HSE12s+SOC predicts that Ga3AlP2Sb2 (space group R3m, #160) (on the lattice of Ga3AlAs2Sb2) has a calculated band gap of 0.0 eV.
PBEsol gives BaCaAu2Ag2 (space group P-3m1, #164) a calculated band gap of 0.0 eV.
PBEsol predicts that Ba2TiSnO6 (space group Fm-3m, #225) has a lowest Γ-point phonon frequency excluding acoustic modes (imaginary reported as negative) of 120.2 cm^-1, a lattice thermal conductivity at room temperature, averaged over x, y and z of 7.223 W m⁻¹ K⁻¹ and an orientation-averaged phonon thermal conductivity at room temperature for isotopically pure material of 7.282 W m⁻¹ K⁻¹.
HSE06 predicts that WNi2 (space group Immm) (-2% biaxial strain in the (001) plane) (remark: without LO-TO splitting) has an ω_max(Γ) of 292 cm^-1.
optB88-vdW predicts that HfTe2 (space group P63mc) (remark: without LO-TO splitting) has an ω_max(Γ) of 176 cm^-1.
r²SCAN gives CsPSSe2 (space group Immm, #71) (+1.6% uniaxial strain along [100], other dimensions held) a lowest Γ-point phonon frequency excluding acoustic modes (imaginary reported as negative) of 28.29 cm^-1.
PET-MAD-S 1.6 (machine-learned potential) predicts that Ta5Cu (space group Cmmm, #65) has a V/N of 17 Å^3/atom.
SOGGA11 predicts that TiPd2 (space group I4/mmm) (-2% uniaxial strain along [001]) has a density of states within about 0.2 eV of the Fermi energy of 0.744 states/eV per atom, a ⟨v_F⟩ of 3.033 10⁵ m/s, a strain energy E_s of 2.590 meV atom⁻¹ and a stress along the uniaxial loading direction (positive for tension) of -2.504 GPa.